Simulation summary

Calculations on Ca5Lu3Ni4 in Pmm2 with r²SCAN yield a net magnetic moment of 0.00 μB/atom.
With r²SCAN, we obtain for Rb2AlBiH2 in Imm2 a net magnetic moment of 0.00 μB/atom.
Calculations on I-Cu2WSe4 with HSE06+D3 yield a net magnetic moment of 0.00 μB/atom.
Calculations on Lu4ReTe2 in I4/mcm with r2SCAN+rVV10 yield a net magnetic moment of 0.00 μB/atom.
Calculations on ZrRu2Si2 in I4/mmm with GGA-PBE yield a net magnetic moment of 0.00 μB/atom.
Calculations on Cs2CuScI6 in Fm-3m with r2SCAN+rVV10 yield a net magnetic moment of 0.00 μB/atom.
With r²SCAN, we obtain for KNaNb2O6 in Pmc2_1 a net magnetic moment of 0.00 μB/atom.
With rev-vdW-DF2, we obtain for GaCl3 in R-3c a net magnetic moment of 0.00 μB/atom.
With r2SCAN+rVV10, we obtain for Ca2PbSnSe4 in Cmmm a net magnetic moment of 0.00 μB/atom.
Calculations on ScNiZnAl in F-43m with r²SCAN yield a net magnetic moment of 0.00 μB/atom.
With r²SCAN, we obtain for CaYPd2 in Fm-3m a net magnetic moment of 0.00 μB/atom.
Calculations on BaCeAs2 in P6_3/mmc with r2SCAN+rVV10 yield a net magnetic moment of 0.00 μB/atom.